Calculated properties

t-selenium by LDA (remark: doubtful: it includes the strain energy of another functional's geometry) -> relative energy vs. the P3121 polymorph 0.04 meV per atom
fluorite silica by PBE -> relative energy vs. the P3121 polymorph 1262 meV per atom
beryllium fluoride [Fm-3m] by PBE (remark: doubtful: it includes the strain energy of another functional's geometry) -> relative energy vs. the P3121 polymorph 922.9 meV per atom
Te [C2/m] by LDA (remark: doubtful: it includes the strain energy of another functional's geometry) -> relative energy vs. the P3121 polymorph 18.20 meV per atom
TiO2 [P3221] by SevenNet-0 (machine-learned potential) -> relative energy vs. the P3121 polymorph 1.63 meV per atom